| crystal | case | method | remark | top optical phonon [cm-1] |
|---|---|---|---|---|
| purple plague (AuAl$_2$) | +2.4% (001) biaxial strain, out-of-plane dimension fixed | DFT-PBEsol | without LO-TO splitting | 252 |